According to HSE06 with spin-orbit coupling where it matters, over all directions, CaGe4O9 [P321, No. 150] (carriers: electrons) has an electron effective mass m* of 0.39 m₀.

At the r²SCAN+rVV10, without spin-orbit coupling, over all directions level, Cd3ZnSe4 [P-43m] shows an electron effective mass m* of 0.11 m₀.

At the DFT (r2SCAN) level, AsHgLiO4 [Pnma, No. 62] shows an electron effective mass m* of 0.34 m₀.

According to HSE06 with spin-orbit coupling where it matters, over all directions, pyrochlore Ca2O7Sb2 has an electron effective mass m* of 0.31 m₀.

According to HSE06 with spin-orbit coupling where it matters, over all directions, Ba3Cl2In2O5 [I4/mmm, No. 139] has an electron effective mass m* of 0.33 m₀.

According to HSE06 with spin-orbit coupling where it matters, over all directions, Ag2CdO4 [I41/amd, No. 141] has an electron effective mass m* of 1.18 m₀.

According to r²SCAN, without spin-orbit coupling, over all directions, chalcopyrite-type GeP2Zn has an electron effective mass m* of 0.41 m₀.

At the HSE06 with spin-orbit coupling where it matters, over all directions level, Ba2N2Zn [I4/mmm, No. 139] shows an electron effective mass m* of 0.64 m₀.

At the r²SCAN+rVV10 level, CdGa4Sb4Se [Cm, No. 8] shows an electron effective mass m* of 0.05 m₀.

At the HSE06 with spin-orbit coupling where it matters, over all directions level, ordered Sc0.5In0.5N [Pna21, No. 33] shows an electron effective mass m* of 0.46 m₀.

At the HSE06 with spin-orbit coupling where it matters, over all directions level, ZnBeO2 [I-42d] shows an electron effective mass m* of 0.40 m₀.

According to r²SCAN, without spin-orbit coupling, over all directions, BeCN2 [I-4m2, No. 119] has an electron effective mass m* of 0.75 m₀.